Crystal & Symmetry & Theory & Volumetric mass density [g/cm3] & E_compound − E_competing phases [meV/atom] & D(EF) [per eV per atom] \\
\hline
Li18Cu5Cl15 & #38 & optB86b-vdW & 2.65 & 39 & 0.07 \\
TlSiP & P-3m1 & optB86b-vdW & 6.23 & 22 & 0.30 \\